DFT results

BiSb7S12 (Pm); PET-OMAD-S+D3(BJ) (machine-learned potential); volume 21.9 Å³/atom
Mg5Pd6Sn (P2/m); HSE06; computed band gap 0.00 eV
(010)-oriented Ca2Cu2Si surface (C2/c), 11.0 Å film; LDA (remark: doubtful: it includes the strain energy of another functional's geometry); surface energy 1.01 J/m2
iron trialuminide (FeAl3) (P42/mnm), (001)-oriented surface, 12.6 Å film; HSEsol; ionization potential 4.06 eV
Ru9Ir7 (P3m1); r2SCAN; density of states within about 0.4 eV of the Fermi level 0.893 states/eV per atom
Ga2AlN2As (Pm), neutral aluminum-on-gallium antisite defect (site 3 of 4), 24-atom cell; PBEsol; density of states within about 0.4 eV of the Fermi level 0.096 states/eV per atom
B2 MoW (Pm-3m); LDA; bulk modulus 314 GPa
BaSrIn2P2 (Imma); PBEsol; density of states within about 0.4 eV of the Fermi level 0.316 states/eV per atom; shear modulus (Hill average) 21.77 GPa; Young's modulus (Hill average) 54.58 GPa; highest zone-centre vibration of the computed cell 312.7 cm⁻¹; energy of mixing from SrInP and BaInP in the P4/nmm structure 10.39 meV/atom; Poisson's ratio (Hill average) 0.253
(11-20)-oriented TaMoN2 surface (P-6m2), 5.7 Å film; BEEF-vdW; work function 4.06 eV
Mn2Rh3Ge, (010) surface slab, about 13 Å thick (on the ordered crystal's own axes), with Cr for the outermost Mn; HSE06; density of states within about 0.2 eV of the Fermi level 0.286 states/eV per atom; spin polarisation near the Fermi level 16.98 %; largest spin moment on one atom 4.198 μB
Ca2Cu3Ga2 (C2/m), zinc dopant on a gallium site, 1 in 8; r2SCAN; density of states within about 0.4 eV of the Fermi level 0.435 states/eV per atom
(110)-oriented V4MnAl surface (P4/mmm), 6.3 Å film; r2SCAN (remark: doubtful); density of states within about 0.2 eV of the Fermi level 0.727 states/eV per atom; spin polarisation near the Fermi level 29.45 %; largest spin moment on one atom 3.381 μB
(100)-oriented famatinite-type InGa3N4 surface, 9.3 Å film; HISS; ionization potential 5.05 eV
BaCu3O4 (Cmmm), lithium dopant on a copper site (site 1 of 2), 16.7% Li; r2SCAN (remark: doubtful); computed widest gap near the Fermi level 0.337 eV
Pd4Ni5 (I4/mmm), neutral nickel vacancy defect (next to 8 Ni and 4 Pd), 27-atom cell, Ni-rich; PET-OMat-S (machine-learned potential); formation energy 1.07 eV
Ag3Te (Pm-3m), neutral Te vacancy, 32-atom cell, Ag-rich; PBEsol (remark: doubtful); formation energy 1.28 eV
Zr2PdZn2 (P4/mbm), (100) surface, 10.0 Å film; PBEsol; mean distance to the nearest neighbour 2.623 Å; distance between the film's outermost nuclei 8.855 Å; shortest distance between two atoms 2.468 Å
Mg6InAl (P4/mmm); HSE06; bulk modulus 43 GPa
silver aluminate (AgAlO2) (P63/mmc); HSE06; lattice constant a 2.888 Å; lattice constant c 12.22 Å; density 6.279 g/cm³; mean distance to the nearest neighbour 1.966 Å; shortest distance between two atoms 1.920 Å [lab value: a = 2.896, c = 12.219 Å (2H, single crystal, X-ray diffraction)]
Hf2N2Se (Immm); HLE16; mean electronic relative permittivity 7.718; long-wavelength refractive index (mean over directions) 2.778
Mg3WO6 (P21/c), tantalum dopant on a tungsten site, 1 in 4; TASK; net spin moment of the cell 0.998 μB; largest spin moment on one atom 0.191 μB
RuS (P4/nmm), sheet, 4 layers; HSE06+D3(BJ); work function 4.90 eV
(110)-oriented orthorhombic CV2 surface, 10.6 Å film; LDA; density of states within about 0.2 eV of the Fermi level 0.884 states/eV per atom
Hf2TiGeO8 (P2), neutral Hf vacancy (site 2 of 2), 36-atom cell; HSE06 (remark: doubtful: two programs disagree under PBEsol); computed gap between filled and empty levels 2.156 eV; net spin moment of the cell 4 μB
Sc2Zr2O7 (C2/m); optB88-vdW; computed band gap 4.21 eV
Hf2Zr2S7Se (Cm), two-dimensional crystal, 2 layers; HSE12 (remark: doubtful: the k-mesh, or the interpolation on it, may be too coarse); computed smallest direct gap 2.061 eV
Bi3O4Br (P4/mmm), lead dopant on a bismuth site (8-fold site), 1 in 12; LDA (VWN); net spin moment of the cell 1 μB; largest spin moment on one atom 0.250 μB
(110)-oriented GeSiC surface (I41md), 3.6 Å film; mBEEF (remark: doubtful: it includes the strain energy of another functional's geometry); surface energy 1.39 J/m2
Ba5Au2Ga (I4/mcm), neutral Au-on-Ga antisite, 32-atom cell, from the pure elements; SevenNet-l3i5 (machine-learned potential); formation energy -0.49 eV
Ga5AlP5As (P3m1), silicon dopant on a phosphorus site (site 1 of 5), 1 in 15; PET-OMAD-S (machine-learned potential); substitution energy 1.52 eV
Ru3PtNi2 (Pmma), (100) surface, 7.4 Å film; r2SCAN; density of states within about 0.2 eV of the Fermi level 1.575 states/eV per atom
Pt4Ni3Ga (C2/m), neutral gallium vacancy defect, 32-atom cell; PBEsol; mean outward shift of the defect site's first shell of neighbours -0.040 Å; largest shift of a host atom 0.048 Å